crystal; system; functional; remark; result
bare (0001) surface of α-Al₂O₃; "band of the rock of CH3 bonded to Si (mixed with the antisymmetric Si-C stretch of CH3 bonded to Si; the 3rd highest in wavenumber of 4 such; one mode per cell) at the reacting site after the step SiMe3Cl → SiMe3* + Cl*, 1.4 nm² cell"; r2SCAN+rVV10; "such values missed their lab check in r2SCAN+rVV10; other bonds also changed, which the equation doesn't show; the product may have lower forms"; harmonic frequency 753 cm⁻¹
fluorinated monoclinic HfO₂(1̄11) surface at a F coverage of 18.3 nm⁻²; "reaction Hf* + F* + Hdmae(g) → Hf(dmae)* + HF(g) (dmae = 2-dimethylaminoethoxide) at a top Hf atom (originally bonded to 6 F; already out on the surface, 6.3 Å from its lattice site), in a rebuilt form of the surface, 1.31 nm² cell"; RPBE//r2SCAN+rVV10; "not checked against measurements; the surface has many rebuilt forms, and lower ones may exist; the surface is metastable, as it has a lower form"; reaction energy of ligand uptake 1.34 eV